formula & symmetry & case & method & remark & result \\
\hline
monoclinic In₂GaScN₄ & Pm & - & optB88-vdW & - & calculated band gap 0.95 eV \\
tetragonal SrTeO₄ & I4₁/a & neutral vacancy on the tellurium sublattice, 24-atom cell, from the pure elements & PBEsol & doubtful: it relaxed to a cell whose proportions differ from the given one's by over 8% & formation energy 12.22 eV \\
Hf3Sc3Au8 & Amm2 & - & PET-OMAD-S (machine-learned potential) & - & formation energy -0.66 eV per atom \\
tetragonal InCu₂Sc₂ & P4/mbm & platinum-on-copper substitution, 1 in 12 & MS-PBEl & - & density of states within about 0.4 eV of the Fermi level 0.627 states/eV per atom \\